DFT results

Calculations on a single Si adatom on W(100) with transition-state theory on r2SCAN+rVV10 (remark: this method missed its lab check on barriers; the slab's magnetism may be an artefact; the prefactor is assumed, and may be tenfold off) yield a site-exchange rate per path with a top-layer atom, 25 °C of 5.9e-29 s⁻¹, a site-exchange rate per path with a top-layer atom, 100 °C of 1.1e-20 s⁻¹, a site-exchange rate per path with a top-layer atom, 250 °C of 3.1e-11 s⁻¹ and a site-exchange rate per path with a top-layer atom, 400 °C of 5.4e-06 s⁻¹.
With transition-state theory on RPBE with PBEsol's prefactor, we obtain for a single Co adatom on Al(111) with Mo in a quarter of its top layer (remark: not checked against measurements; the adatom is metastable, as it's lower once it enters or rearranges the surface; the adatom is partly embedded, or the surface buckles under it; functionals disagree on its spin; the added element's arrangement is assumed; the prefactor is assumed, and may be tenfold off) a site-exchange rate per path with a top-layer atom, 25 °C of 2.3e+08 s⁻¹, a site-exchange rate per path with a top-layer atom, 100 °C of 1.8e+09 s⁻¹, a site-exchange rate per path with a top-layer atom, 250 °C of 1.8e+10 s⁻¹ and a site-exchange rate per path with a top-layer atom, 400 °C of 6.7e+10 s⁻¹.
With transition-state theory on PBEsol, we obtain for an isolated Co adatom on Cu(111) with 0.25 ML of Co substituted into the surface layer (remark: not checked against measurements; the added element's arrangement is assumed; the prefactor is assumed, and may be tenfold off) a site-exchange rate per path with a top-layer atom, 25 °C of 1.1e-11 s⁻¹, a site-exchange rate per path with a top-layer atom, 100 °C of 5.2e-07 s⁻¹, a site-exchange rate per path with a top-layer atom, 250 °C of 0.11 s⁻¹ and a site-exchange rate per path with a top-layer atom, 400 °C of 100 s⁻¹.
Calculations on an antimony adatom on molybdenum (100) with transition-state theory on RPBE with PBEsol's prefactor (remark: the same calculation in r2SCAN+rVV10 missed its lab check on barriers; probably depends on the cell's size; the prefactor is assumed, and may be tenfold off) yield a site-exchange rate per path with a top-layer atom, 25 °C of 2.8e-14 s⁻¹, a site-exchange rate per path with a top-layer atom, 100 °C of 5e-09 s⁻¹, a site-exchange rate per path with a top-layer atom, 250 °C of 0.0049 s⁻¹ and a site-exchange rate per path with a top-layer atom, 400 °C of 10 s⁻¹.